DFT results

derived from the RPA on the spins' coupling (on r2SCAN+U's orbitals) predicts that AgMnF6 (P-1) has a lead of the best antiparallel order over parallel spins by the RPA of 13 meV per magnetic atom.
HSEsol gives monoclinic Pb3GeO5 (P21, monoclinic) a net magnetic moment of 0.00 μB/atom.
r²SCAN predicts that half-Heusler MnPtSb has a shear modulus of 36 GPa and a Young's modulus of 98 GPa.
r²SCAN predicts that the (111) surface of B20 MnSi has a surface energy of 2.07 J/m2.
r²SCAN predicts that the (231) surface of tetragonal Zr4Ir (I4/m, tetragonal) has a work function of 3.61 eV.
HSE06, with r2SCAN's spin-orbit correction predicts that tetragonal CuGa2AsTe2 (I-4m2, tetragonal) has a calculated band gap in the cell of 0.80 eV.
r²SCAN gives the (20-1) surface of monoclinic Ta3Al2Si4 (C2, monoclinic) a work function of 4.27 eV.
r²SCAN predicts that Fe3Pt4Cu (P4/mmm) has a net magnetic moment of 1.37 μB/atom.
r²SCAN predicts that orthorhombic CrMnB3 (Cmcm, orthorhombic) (remark: the magnetic order is undecided) has a net magnetic moment of 0.00 μB/atom.
PBEsol+DMFT at 600 K gives wolframite-type MnMoO4 (P2/c) a magnetic ions' share of the states at the poorer edge of the gap by DMFT, taken as 0 if there is no gap or a wide band sets it of 2 %.
HSE predicts that tetragonal ordered In0.5Al0.5Sb (P-4m2, tetragonal) has a calculated least direct gap of 1.20 eV, a density of 4.99 g/cm³ and an energy above competing phases of 10 meV/atom.
r²SCAN predicts that orthorhombic RhCu3H (Imma, orthorhombic) has a density of 9.53 g/cm³, an energy above competing phases of -6 meV/atom, a cohesive energy of 3.91 eV/atom and a states at Fermi level of 0.44 per eV per atom.